alpha-AlF3 (01-12), 5-fold coordinated site, reaction Al(NH2)* + 2 F* → Al vacancy + AlF2(NH2)(g) at a top Al atom (originally bonded to 5 F), lateral cell area of 1.92 nm²; HSE06-D3(BJ)//r2SCAN+rVV10 (remark: not checked against measurements); desorption energy of the etch product: 5.65 eV
m-HfO2(-111) fluorinated to 18.3 F per nm², reaction HfBr* + 3 F* → Hf vacancy + HfF3Br(g) at a top Hf atom (originally bonded to already come out onto the surface, 6.3 Å from its site, and has 6 F), reconstructed surface, 1.31 nm² cell; RPBE//r2SCAN+rVV10 (remark: not checked against measurements; the surface has many rebuilt forms, and lower ones may exist; the surface is metastable, as it has a lower form); desorption energy of the etch product: 1.29 eV
fluorine-passivated α-Al2O3(0001) with 10.2 fluorine atoms per nm², reaction Al(CH3)2* + F* → Al vacancy + AlF(CH3)2(g) at a top Al atom (originally bonded to 3 F and 3 O), reconstructed surface, 1.37 nm² cell; RPBE//r2SCAN+rVV10 (remark: not checked against measurements; a state may be metastable; the starting site has a lower form; the surface has many rebuilt forms, and lower ones may exist); desorption energy of the etch product: 1.44 eV